Compound, Symmetry, System, Functional, Remark, Perpendicular strain ε⊥ along the (0001) normal [%]
Ge1 Si3, P3m1, (0001) plane strained biaxially by -1.6%, DFT (PBEsol), -, 0.591
Al1 In1 N2, R3m, (0001) plane strained biaxially by +1.6%, DFT (PBEsol), -, -0.815
wurtzite gallium mononitride, -, (0001) plane strained biaxially by -3%, DFT (PBEsol), doubtful, 1.540
GaAlO3, R3m, +0.5% biaxial strain in the (0001) plane, rev-vdW-DF2, -, -1.470
C2 Pt1 Rb2, P-3m1, (0001) plane strained biaxially by +1.5%, DFT (PBEsol), -, -0.088
delafossite silver indium oxide, R-3m, (0001) plane strained biaxially by -0.5%, DFT (PBEsol), -, 0.281
Ca1 Mg2 Sb2, P-3m1, (0001) plane strained biaxially by -0.5%, DFT (PBEsol), -, 0.334
Ti2AlN MAX phase, -, (0001) plane strained biaxially by +0.5%, DFT (PBEsol), -, -0.311
O3-NaRhO2, -, (0001) plane strained biaxially by +3%, DFT (PBEsol), -, -2.585
Al1 Ca1 H1 Si1, P3m1, (0001) plane strained biaxially by -2%, DFT (PBEsol), -, 1.980
alpha-ditantalum carbide, -, (0001) plane strained biaxially by -1.2%, DFT (PBEsol), -, 0.707
As1 B1 Ga1 Sb1, R3m, (0001) plane strained biaxially by +2.4%, r2SCAN meta-GGA, -, -0.738
wurtzite zinc monoxide, -, (0001) plane strained biaxially by +3.6%, DFT (PBEsol), -, -4.055
zinc germanium dinitride, R-3m, (0001) plane strained biaxially by +2.4%, DFT (PBEsol), -, -1.073
C1 N1 Na1 O1, R3m, (0001) plane strained biaxially by +1.5%, r2SCAN meta-GGA, -, -0.700
InGaN2, R-3m, -1% biaxial strain in the (0001) plane, DFT (PBEsol), -, 0.470
yttrium hypocarbide, R-3m, (0001) plane strained biaxially by +3%, DFT (PBEsol), -, -1.275
hexagonal trisodium phosphide, -, (0001) plane strained biaxially by -1%, DFT (PBEsol), -, 0.223
boron nitride, P-6m2, (0001) plane strained biaxially by +1.5%, rev-vdW-DF2, -, 0.032
Si1 Sn1, P-6m2, (0001) plane strained biaxially by -2.4%, r2SCAN meta-GGA, -, 0.815
magnesium carbodiimide, R-3m, (0001) plane strained biaxially by +2.4%, r2SCAN meta-GGA, -, -0.701
Ca1 Sb2 Zn2, P-3m1, (0001) plane strained biaxially by -0.5%, r2SCAN meta-GGA, -, 0.323
AlB2-type titanium diboride, -, (0001) plane strained biaxially by -1%, DFT (PBEsol), -, 0.472
Sb2 Sr1 Zn2, P-3m1, (0001) plane strained biaxially by +1.5%, r2SCAN meta-GGA, -, -1.041